DFT results

Compound; Space group; System; Method; Remark; Result
Si; Fd-3m; Au on Si's site at the 90° Shockley partial, Burgers vector 1/6⟨112⟩, line along ⟨110⟩, glide plane (111), core structure: glide set, with the double-period reconstruction, one defect per 15.4 Å of line; HSE06 on r2SCAN geometries; the same calculation in r2SCAN missed its lab check; "binding energy to the dislocation (positive if they attract, Fermi level 0.09 eV above the valence band) 1.10 eV; binding energy to the dislocation (positive if they attract, Fermi level 0.97 eV above the valence band) 1.55 eV"
tungsten; Im-3m; S interstitial at the 1/2⟨111⟩ screw dislocation, b = 1/2⟨111⟩, ξ ∥ ⟨111⟩, defect repeated periodically every 8.2 Å along the line; DFT-PBEsol; the same calculation in r2SCAN missed its lab check; binding energy to the dislocation (positive if they attract) 4.56 eV
silicon carbide; P63mc; substitutional Cu on the Si site at the Si-core 90° Shockley partial in the basal plane, 4H polytype, Burgers vector 1/3⟨1-100⟩, line along ⟨11-20⟩, glide plane (0001), core structure: glide set, with the double-period reconstruction, one defect per 12.3 Å of line; HSE06 on r2SCAN geometries; "the same calculation in r2SCAN missed its lab check in Si; the clean core has a lower form, which was corrected for"; "binding energy to the dislocation (positive if they attract, Fermi level 0.6 eV above the valence band) 3.59 eV; binding energy to the dislocation (positive if they attract, Fermi level 2.91 eV above the valence band) 1.58 eV"
GaAs; F-43m; C on As's site at the perfect screw dislocation, Burgers vector 1/2⟨110⟩, line along ⟨110⟩, core structure: glide set, reconstructed with a double period, one defect per 16.0 Å of line; HSE06 on r2SCAN geometries; the same calculation in r2SCAN missed its lab check in Si; "binding energy to the dislocation (positive if they attract, Fermi level 0.17 eV above the valence band) 0.68 eV; binding energy to the dislocation (positive if they attract, Fermi level 1.16 eV above the valence band) 0.26 eV"
gallium(III) nitride; P63mc; As substituting for N at a c-type threading screw dislocation (TSD), [0001] Burgers vector, [0001] line, energetically preferred core among those found, defect–defect distance along the line 10.4 Å; HSE06 on r2SCAN geometries; the same calculation in r2SCAN missed its lab check in Si; "binding energy to the dislocation (positive if they attract, Fermi level at mid-gap, charge +2 at the core and 0 in the bulk) 3.50 eV; binding energy to the dislocation (positive if they attract, charge +1) 4.73 eV; binding energy to the dislocation (positive if they attract, charge 0) 3.21 eV"
molybdenum; Im-3m; Mo-site Cu impurity at the screw dislocation (b = 1/2⟨111⟩), b = 1/2⟨111⟩, ξ ∥ ⟨111⟩, defect repeated periodically every 8.1 Å along the line; RPBE on PBEsol geometries; the same calculation in r2SCAN missed its lab check in other metals; binding energy to the dislocation (positive if they attract) 0.74 eV
germanium; Fd-3m; Hf substituting for Ge at the 30° Shockley partial, Burgers vector 1/6⟨112⟩, line along ⟨110⟩, glide plane (111), core structure: glide set, with its core atoms paired along the line, one defect per 16.1 Å of line; HSE06 on r2SCAN geometries; "the same calculation in r2SCAN missed its lab check in Si; an electronic state is unsure"; "binding energy to the dislocation (positive if they attract, Fermi level 0.11 eV above the valence band) 1.11 eV; binding energy to the dislocation (positive if they attract, Fermi level 0.61 eV above the valence band) 1.11 eV"
tantalum metal; Im-3m; substitutional Sn on the Ta site at the 1/2⟨111⟩ edge dislocation, b = 1/2⟨111⟩, ξ ∥ ⟨112⟩, (110) glide plane, defect repeated periodically every 8.0 Å along the line; RPBE on PBEsol geometries; the same calculation in r2SCAN missed its lab check; binding energy to the dislocation (positive if they attract) 0.19 eV
Cu; Fm-3m; interstitial Cl at the 1/2⟨110⟩ edge dislocation, Burgers vector 1/2⟨110⟩, line along ⟨112⟩, glide plane (111), one defect per 8.7 Å of line; RPBE on PBEsol geometries; the same calculation in r2SCAN missed its lab check; binding energy to the dislocation (positive if they attract) 1.77 eV
ruthenium metal; P63/mmc; O interstitial at a prismatic ⟨a⟩ edge dislocation, Burgers vector b = 1/3⟨11-20⟩, dislocation line ∥ [0001], glide plane (1-100), defect spacing along the line 8.5 Å; r2SCAN on PBEsol geometries; this method missed its lab check in other metals; binding energy to the dislocation (positive if they attract) 2.45 eV